First-principles data

According to RPBE//r2SCAN+rVV10, the etch step (*N)2(*NH)SiF + HF(g) → (*N)2SiF2···*NH2 (HF adding across the Si-N back bond (to *NH); biaxially strained by -2%) on β-Si3N4(0001) with 6.0 NH2 and 6.0 NH per nm² (1.44 nm² cell) (remark: r2SCAN+rVV10 missed its lab check on barriers; a lower path may exist) has a barrier height ΔE‡ above the adsorbed pre-reaction complex of 1.71 eV.
At the rev-vdW-DF2 level, SiH2Cl adsorbed on the Si-terminated NbSi2(10-12) surface precovered with 13.7 Si atoms/nm² (simulation cell of 1.53 nm² in the surface plane) (remark: this method missed its lab check on clean surfaces; the surface itself rearranges; the layer has a lower arrangement that the search missed) shows an E_f [SiH4(g)/HCl(g)/H2(g) reference] of -1.56 eV and a ΔΔE_ads vs. clean surface (positive = weaker binding) of 0.23 eV.
At the r2SCAN level, an added Be atom in a-Pd80Si20 (relaxed from the largest voids, site-averaged) (remark: this method missed its lab check; a learned potential made the glass; single hops understate the barrier to diffusion) shows an activation energy of the lowest-barrier elementary jump of 0.64 eV.
At the RPBE//rev-vdW-DF2 level, Cl adatom on Si-terminated Mo3Si(110) at an Si precoverage of 17.7 nm⁻² (simulation cell of 1.35 nm² in the surface plane) (remark: the same calculation in rev-vdW-DF2 missed its lab check on clean surfaces; the search may have missed a lower arrangement of the layer) shows an Ead (negative = bound) of -3.27 eV and a ΔΔE_ads vs. clean surface (positive = weaker binding) of -0.40 eV.
According to HSE06-D3(BJ)//r2SCAN+rVV10, the reaction O-SnMe(NMe2)2* + O3 → O-Sn(NMe2)2(OOOMe)* (oxidant's insertion; following O-H* + SnMe(NMe2)3 → O-SnMe(NMe2)2* + HNMe2; the grafted Sn is bonded to one O of the surface) on α-cristobalite SiO2(101) with 4.9 single silanols per nm² (1.63 nm² cell) (remark: not checked against measurements; the surface has already gained unpaired spins) has a precursor-state adsorption energy before reaction (negative = bound) of -0.81 eV.
At the r2SCAN+rVV10//rev-vdW-DF2 level, the reaction Ru(C6H6)(tmm)* → Ru(C6H6)* + tmm* on Ru(0001) precovered with 7.5 NH per nm² (1.59 nm² cell, tmm: trimethylenemethane) (remark: the same calculation in rev-vdW-DF2 missed its lab check on clean surfaces' barriers; the layer has a lower arrangement that the search missed; the barrier may be too high, as the path starts above the reactants' lowest state; the clean surface's value is doubtful; it binds differently on the clean surface) shows a ΔEa,app (covered − clean), with gas-phase reference states of 1.11 eV.
According to PBEsol, the band of the bend of OH bonded to Ga (the lower in wavenumber of 2 such; one mode per cell) at the reacting site before the step O-GaMe2* + H2O → O-GaMe(OH)* + CH4 (earlier: GaMe3 binds at O-H and loses Me as CH4) on OH-terminated amorphous InGaZnO4 (6.9 OH nm⁻²) (lateral cell size 1.2 nm²) (remark: not checked against measurements; one small patch, and a learned potential made the glass; noisy force constants) has an infrared intensity per cell for polarization perpendicular to the surface of 19 km/mol.
According to r2SCAN on HSE06 geometries, a complex of a Ge substitutional on Y and the H interstitial (Ge_Y–H_i) in bixbyite O3Y2 (charge -1, spin 1/2, on the Y site with 6 O at a mean 2.28 Å, about C1 symmetry, nucleus: O with 1 H at 0.99 Å and 3 Y at 2.28 to 2.38 Å, 3.23 Å from the atom with the most spin) (remark: this charge is never the stable one) has a ¹⁷O quadrupole coupling constant of -6.99 MHz and a spin density integrated over the atom's Voronoi cell of 0.041 electrons.